Simulation summary

Sr4Ga(CN2)N3 (P21/c), (001) surface, ending in 2 Sr over N / r²SCAN / γ_surf 0.98 J m⁻²
TiPd₆In (P4/mmm, No. 123), (101) face, terminated by half a plane of PdIn over 2 Pd / r²SCAN / γ_surf 1.84 J m⁻²
CsP₇ (Pbcm, No. 57), (010) face, terminated by P over 2 P / r²SCAN+rVV10 / γ_surf 0.22 J m⁻²
Ca₅Ag₂Ga (I4/mcm, No. 140), (001) face, terminated by half a plane of Ga over 2 Ca / r²SCAN / γ_surf 0.67 J m⁻²
Sc₃RuZn₂ (P4/mmm, No. 123), (101) face, terminated by ScZn over ScRu / r²SCAN / γ_surf 1.76 J m⁻²
LaCuSb₂ (P4/nmm, No. 129), (001) face, terminated by half a plane of Sb over La / r²SCAN+rVV10 / γ_surf 1.06 J m⁻²
orthorhombic-I zirconia (Pbca, No. 61), (001) face, terminated by O over Zr / r²SCAN / γ_surf 1.67 J m⁻² [experiment: ZrO2 (monoclinic, P21/c): mean surface energy 3.4 J/m² (surface enthalpy, anhydrous surface, averaged over facets, calorimetry on nanoparticles)]
Ag₃Sb (Pmmn, No. 59), (010) face, terminated by half a plane of AgSb over 2 Ag / r²SCAN / γ_surf 0.64 J m⁻²
UCo₂P₂ (P4/nmm, No. 129), (112) face, terminated by Co over P / r²SCAN / γ_surf 1.64 J m⁻²
fluorite-type copper dialuminide (Fm-3m, No. 225), (110) face, terminated by CuAl₂ over CuAl₂ / r²SCAN / γ_surf 1.45 J m⁻²
ThNi₂Si₂ (I4/mmm, No. 139), (103) face, terminated by Ni over Si / r²SCAN / γ_surf 1.53 J m⁻²
cubic ReO3 (Pm-3m), (110) surface, ending in half a plane of O over ReO / r²SCAN / γ_surf 0.87 J m⁻²
BiInS₂ (R-3m, No. 166), (01-12) face, terminated by S over BiIn / r²SCAN+rVV10 / γ_surf 0.39 J m⁻²
Pt₃Ge (C2/m, No. 12), (110) face, terminated by Pt over Pt₂Ge / r²SCAN / γ_surf 1.35 J m⁻²
cobalt pyroborate (P-1, No. 2), (10-1) face, terminated by O over CoB / r²SCAN+U / γ_surf 0.68 J m⁻²
HfVF₆ (Fm-3m, No. 225), (100) face, terminated by half a plane of F over HfVF₄, 2 F and HfVF₄ / r²SCAN+U / γ_surf 0.47 J m⁻²
α-molybdenum diboride, (0001) face, terminated by half a plane of Mo over 2 B / r²SCAN / γ_surf 2.07 J m⁻²
Nb₄CoSi (P4/mcc, No. 124), (001) face, terminated by half a plane of CoSi over 4 Nb / r²SCAN / γ_surf 2.66 J m⁻²
AsSe₂ (C2/m, No. 12), (310) face, terminated by Se over Se and As / r²SCAN+rVV10 / γ_surf 0.24 J m⁻²
Fe3Ni2 (Immm), (001) surface, ending in Fe over Ni, Fe and Ni / r²SCAN / γ_surf 2.39 J m⁻²
La₂N₂Se (C2/c, No. 15), (001) face, terminated by half a plane of Se over La / r²SCAN / γ_surf 1.12 J m⁻²
tellurium dioxide (P-1, No. 2), (10-1) face, terminated by O over Te / r²SCAN+rVV10 / γ_surf 0.28 J m⁻²
ScHf₃N₄ (Pm-3m, No. 221), (110) face, terminated by half a plane of Hf₂N₂ over ScHfN₂ / r²SCAN / γ_surf 2.40 J m⁻²
BaYCuS3 (Cmcm), (130) surface, ending in Cu over Ba / r²SCAN / γ_surf 0.51 J m⁻²
LiSmGe (P-62m), (10-10) surface, ending in Sm over Ge / r²SCAN / γ_surf 1.25 J m⁻²
RbYTe₂ (P6₃/mmc, No. 194), (10-10) face, terminated by Rb (out of RbTe₂) over 2 Te (out of RbTe₂) and 2 Y / r²SCAN+rVV10 / γ_surf 0.46 J m⁻²
zinc sulfide (P6₃mc, No. 186), (11-20) face, terminated by ZnS over ZnS / r²SCAN / γ_surf 0.54 J m⁻²
nickel pyrovanadate (C2/m, No. 12), (010) face, terminated by Ni over 2 O / r²SCAN+U / γ_surf 0.70 J m⁻²
lutetium pyrosilicate (P4₃2₁2, No. 96), (100) face, terminated by O (out of LuSiO₂) over half a plane of O, half a plane of O and LuSiO / r²SCAN / γ_surf 1.82 J m⁻²
UGeS (P4/nmm, No. 129), (100) face, terminated by half a plane of UGeS over UGeS / r²SCAN / γ_surf 1.20 J m⁻²
EuPdTl₂ (Cmcm, No. 63), (010) face, terminated by Eu over 2 Tl / r²SCAN / γ_surf 0.55 J m⁻²
Mn₃Pt (P-4m2, No. 115), (111) face, terminated by Mn₃Pt over Mn₃Pt / r²SCAN / γ_surf 1.66 J m⁻²